Calculated properties

Compound; Space group; System; Functional; Remark; Result
diamond cubic Si; Fd-3m; Bi on Si's site next to interstitial Cl, net spin 0 μB at charge +2 and 1 μB at charge +1; HSE; "one charge is never the lowest (negative U); the pair isn't bound at some charges"; "double donor level (2+/+) above Ev 0.69 eV; double donor level (2+/+) below Ec 0.45 eV"
aminated monoclinic HfO2(001) (bridging NH2: 3.8 nm⁻², bridging OH: 3.8 nm⁻²); -; Cl atom (bonded to Mo) of intact adsorbed MoO2Cl2, areal coverage of 0.95 per square nanometer; r²SCAN on r²SCAN+rVV10 geometries; the surface is metastable, as it has a lower form; "Q_Bader of Cl (ground state) -0.51 e; Bader charge of Cl with the core hole (hole charge included) 0.12 e; gain in QTAIM electron population of the adsorbate due to the core hole (exaggerates the charge transfer) 0.23"
the reaction Ti(CH3)2Cp2* + H* → Ti(CH3)2(Cp)* + CpH* on N/Ti-terminated TiN(100); -; -; optB88-vdW//rev-vdW-DF2; this method puts whole depositions too far uphill; ΔE of reaction with adsorbates at infinite separation -0.82 eV
bond scission of adsorbed Al(CH3)3Cl that gives Al(CH3)3* and Cl* on rhodium (100); -; -; RPBE//rev-vdW-DF2; this method puts whole depositions too far uphill; ΔE of reaction with adsorbates at infinite separation -0.69 eV
amorphous Ga2O3; -; "O atom (bonded to 4 Ga; 3.35 Å from the defect) at interstitial H (charge -1; as a hydroxyl; nearest metals Ga at 2.5 Å, Ga at 2.6 Å, Ga at 2.9 Å, Ga at 3.2 Å and Ga at 3.2 Å)"; r²SCAN; "such values missed their lab check; a learned potential made the glass; it may ionize in a larger cell; metals trap two of the electrons; the sign means little, as η is near 1"; "electric quadrupole coupling constant C_Q of the O-17 nucleus -2.26 MHz; quadrupolar asymmetry parameter ηQ 1"
amorphous phase of In-Ga-Zn-O with 2:3:1 cation stoichiometry; -; O atom (bonded to 3 In at 2.05 to 2.11 Å), melt-quench model no. 7, without defects; r²SCAN with semicore states; "such values missed their lab check; a learned potential made the glass"; electric quadrupole coupling constant C_Q of the O-17 nucleus 4.17 MHz
(110)-oriented MgF2 surface; -; reaction Mg* + 2 F* + 2 Si(CH3)3(OCH3)(g) → Mg vacancy + Mg(OCH3)2(g) + 2 SiF(CH3)3(g) at a top Mg atom (originally bonded to 5 F), lateral cell area of 1.58 nm²; HSE06-D3(BJ)//r²SCAN+rVV10; r2SCAN+rVV10 missed its lab check on which materials etch; overall reaction energy, normalized per atom removed 6.24 eV
non-crystalline Ga-Zn oxide of metal composition Ga:Zn = 1:5; -; "O atom (bonded to 4 Zn; 3.79 Å from the defect) at interstitial H (charge -1; as a hydroxyl; nearest metals Zn at 2.2 Å, Zn at 2.4 Å, Zn at 2.4 Å, Zn at 2.4 Å and Zn at 2.8 Å)"; LAK on r²SCAN geometries; "such values missed their lab check; a learned potential made the glass; it may ionize in a larger cell; metals trap two of the electrons, and in HSE06 such forms are almost never as stable as charge +1; includes a lasting rearrangement of the glass"; electric quadrupole coupling constant C_Q of the O-17 nucleus -1.58 MHz
bare (110) surface of rutile TiO2; -; "surface Ti atom (bonded to 5 O, and to Cl of the adsorbate; 0.9 Å below the adsorbate-free surface's top heavy atom) beside reacted MoO2Cl2 (split into ClMoO2 (on O and Ti) and Cl (on Ti)), areal coverage of 0.87 per square nanometer"; HSE06 ΔSCF on r²SCAN+rVV10 geometries; "its lab check passed, but had no case like this; its calibration, in a metal, may not carry over; other products may be lower; less sure, as electrons probably drifted into a level that the hole pulls down; less sure for a transition metal in a compound"; BE(Ti 2p3/2) relative to E_vac of the surface prior to adsorption (single-line experimental calibration) 464.21 eV
amorphous phase of In-Ga-Zn-O with 3:1:1 cation stoichiometry; -; "O atom (bonded to 3 In and 1 Zn; 3.39 Å from the defect) at interstitial H (charge -1; as H on metal; nearest metals Zn at 1.6 Å, In at 2.0 Å, In at 2.7 Å, Ga at 3.1 Å and In at 3.4 Å)"; r²SCAN; "such values missed their lab check; a learned potential made the glass; usually not the lowest form at this charge; the sign means little, as η is near 1"; "electric quadrupole coupling constant C_Q of the O-17 nucleus 1.39 MHz; quadrupolar asymmetry parameter ηQ 0.94"
thermal-mode ALD of Ti5Si3, step 1 TiI4, step 2 SiH3Cl, on the Ti5Si3(0001) growth surface with both Si and Ti in the terminating layer; -; doses: 10 Pa for 2 s then 100 Pa for 10 s, with 5 s purges; a mean-field microkinetic model on rev-vdW-DF2 (worse than guessing on published processes); "this model missed its lab check; some by-products' volatility is assumed; by-products leave only because the model's crowding weakens their binding; self-limited growth, off the film's composition"; "net Si growth per cycle at 300 °C 0.44 atoms/nm²; net Ti growth per cycle at 300 °C 0.22 atoms/nm²; net Si growth per cycle at 400 °C 4.5 atoms/nm²; net Ti growth per cycle at 400 °C 2.3 atoms/nm²"
non-crystalline Ga-Zn oxide of metal composition Ga:Zn = 1:2; -; "Zn atom (bonded to 3 O and 1 H; to 4 O without the defect; 1.67 Å from the defect) at an O vacancy holding two H (charge +2; as one H on metal and a hydroxyl; the missing O was bonded to 1 Ga and 3 Zn; nearest metals Zn at 1.7 Å, Zn at 2.0 Å, Zn at 2.9 Å, Ga at 3.0 Å and Zn at 3.1 Å)"; LAK on r²SCAN geometries; "such values missed their lab check; a learned potential made the glass; includes a lasting rearrangement of the glass"; ⁶⁷Zn quadrupole coupling constant (C_Q) 11.8 MHz
amorphous In-Ga-Zn oxide (In:Ga:Zn = 1:1:2); -; "Ga atom (bonded to 4 O; 3.07 Å from the defect) at an O vacancy with one H 2.1 Å away (charge -1; as H on metal; the missing O was bonded to 2 Ga and 1 Zn; the metals nearest to the vacant site are Ga at 1.4 Å, Ga at 1.4 Å, Zn at 2.1 Å, In at 3.1 Å and Zn at 3.1 Å)"; r²SCAN; "not checked against measurements; a learned potential made the glass; metals trap two of the electrons, and in HSE06 such forms are almost never as stable as charge +1; without the cell's charged background, about 0.2 eV higher per unit of positive charge; with the core hole its sign may differ"; "initial-state gallium 1s core-electron binding energy minus its mean value in the film without defects 0.09 eV; initial-state Ga 1s core-level binding energy shift relative to the same atom in the defect-free structure 0.19 eV"
a single Bi adatom on Al(110); -; -; transition-state theory on r²SCAN+rVV10; this method missed its lab check on barriers; "hop frequency per pathway in the easiest direction at 25 °C 3.3 s⁻¹; hop frequency per pathway in the easiest direction at 100 °C 670 s⁻¹; hop frequency per pathway in the easiest direction at 250 °C 290000 s⁻¹; hop frequency per pathway in the easiest direction at 400 °C 8.3e+06 s⁻¹"
association complex formed by RuHF4 and BH3 in the gas phase before they exchange ligands to yield RuH2F3 and BH2F; -; S = 3/2; ωB97X-D3(BJ); -; "scissile Ru–F bond distance 2.22 Å; bond order (Mayer) of the Ru–F bond broken on going from reactants to products 0.18; scissile B–H bond distance 1.28 Å; bond order (Mayer) of the B–H bond broken on going from reactants to products 0.67; r_Ru–H (bond formed during the reaction) 3.38 Å; Ru–H Mayer BO (bond made in the reaction) 0.00"
adsorbate-free Ir(111) surface; -; ordered monolayer of the carboxylic acid C13H26O2 (R-COOH → RCOO* + ½ H2, R = dodecyl), molecular coverage 5.24 nm⁻², 1 per periodic cell; rev-vdW-DF2; -; "gauche defect count of the molecular tails 0 per cell; mean number of adsorbate–substrate bonds 2 per molecule; average adsorbate–substrate bond length d(O–Ir) 2.12 Å"